Simulation summary

Q: What does rVV10 give for C₆F₄Cl₂ (P2₁/c) (remark: doubtful)?
A: The hole mass (harmonic mean over directions) is 4.256 m_e.

Task: estimate the GAM result for orthorhombic SnSe (Pnma).
Answer: hole mass (harmonic mean over directions) 0.314 m_e and median energy of the optical transitions 2.812 eV
In experiments on SnSe (Pnma), the hole mass is 0.15 m_e (orthorhombic, distorted NaCl).